r²SCAN+rVV10 predicts that a surface O atom (bonded to Si, and to C of the adsorbate; accepting an H bond from O; 0.4 Å below the adsorbate-free surface's top heavy atom) beside reacted CH2 (turned into CH3 (with H from the slab, on O)) on amorphous SiO2 with 4.1 OH per nm² (coverage 0.69 per nm²) (remark: one small patch, and a learned potential made the glass; the surface is metastable, as it has a lower form; other products may be lower) has an O–Si bond length of 1.63 angstrom, a surface–adsorbate O–C bond length of 1.44 angstrom and a H-to-acceptor distance in the hydrogen bond received from oxygen of 1.86 angstrom.